Calculated properties

Within HSE06+D3(BJ), InSbSeTe2 (space group #12) (+3% uniaxial strain parallel to [010]) is found to have a mean atomic volume of 28.5 A^3/atom.

Within GGA-PBEsol, Ag2Cu3Al2 (space group #12) (-2% uniaxial strain parallel to [001]) is found to have a mean atomic volume of 13.7 A^3/atom.